First-principles data

With HSE06, we obtain for paratellurite (TeO2) a calculated electronic band gap of 4.15 eV. As measured, TeO2 (P41212) has an optical gap of 3.75 eV (α).
With MACE-MPA-0 (machine-learned potential), we obtain for orthorhombic Sr2Zn2Al (space group Immm) a bulk modulus B of 34 GPa.